{"formula": "SnNb2O6", "sg": "C2/c", "case": "(001) surface, 8.3 Å film", "xc": "r2SCAN+D3(BJ)", "ionisation energy [eV]": 7.0}
{"formula": "tetragonal bismuth(III) oxybromide", "case": "atomically thin sheet, 3L", "xc": "r2SCAN+rVV10", "ionisation energy [eV]": 7.5, "experiment": "BiOBr (P4/nmm): ionisation energy 5.94 eV (as-prepared powder, UPS)"}
{"formula": "(010)-oriented CdZn2O3 surface", "sg": "#9", "case": "thickness t = 10.1 Å", "xc": "BEEF-vdW", "ionisation energy [eV]": 5.8}
{"formula": "(010)-oriented LiSrAs surface", "sg": "#62", "case": "thickness t = 11.2 Å", "xc": "DFT-PBEsol", "ionisation energy [eV]": 3.0}
{"formula": "MgCN2", "sg": "R-3m", "case": "(11-20) surface, 6.5 Å film", "xc": "DFT-HSE06", "ionisation energy [eV]": 6.4}
{"formula": "(100)-oriented rutile germanium(IV) oxide surface", "sg": "#136", "case": "thickness t = 8.9 Å", "xc": "DFT-PBEsol", "ionisation energy [eV]": 8.4}
{"formula": "(100)-oriented CsSnSe3 surface", "sg": "#2", "case": "thickness t = 5.9 Å", "xc": "DFT-HSE06", "ionisation energy [eV]": 5.4}
{"formula": "(110)-oriented NiTeO4 surface", "sg": "#74", "case": "thickness t = 6.4 Å", "xc": "DFT-PBEsol", "remark": "not the ground state", "ionisation energy [eV]": 5.8}
{"formula": "SnPtS2Se2", "sg": "#8", "case": "atomically thin sheet, 2L", "xc": "r2SCAN+D3(BJ)-ATM+SOC", "remark": "doubtful", "ionisation energy [eV]": 5.3}
{"formula": "(010)-oriented SbGaS2Te surface", "sg": "#9", "case": "thickness t = 9.3 Å", "xc": "HISS", "ionisation energy [eV]": 6.1}
{"formula": "(010)-oriented Na5InO4 surface", "sg": "#59", "case": "thickness t = 7.6 Å", "xc": "r2SCAN+D4", "ionisation energy [eV]": 3.7}
{"formula": "(100)-oriented Li2TlAsS4 surface", "sg": "#121", "case": "thickness t = 13.2 Å", "xc": "DFT-PBEsol", "ionisation energy [eV]": 5.9}
{"formula": "chromium sesquioxide (Cr2O3)", "sg": "#71", "case": "(010) surface, thickness t = 7.7 Å", "xc": "SOGGA", "remark": "not the ground state", "ionisation energy [eV]": 3.9}
{"formula": "dilithium oxide (Li2O)", "sg": "#136", "case": "(100) surface, thickness t = 10.7 Å", "xc": "r2SCAN+D4", "ionisation energy [eV]": 3.3}
{"formula": "caesium hexachloroplumbate(IV) (Cs2PbCl6)", "sg": "#164", "case": "(10-10) surface, thickness t = 6.3 Å", "xc": "DFT-PBEsol", "ionisation energy [eV]": 6.3}
{"formula": "cesium tetrahydridoborate (CsBH4)", "sg": "#216", "case": "(001) surface, thickness t = 14.4 Å", "xc": "DFT-PBEsol", "ionisation energy [eV]": 6.4}